DFT results

NaNbO2 (space group P63/mmc) by r2SCAN+rVV10 => ΔH_f -2.52 eV atom⁻¹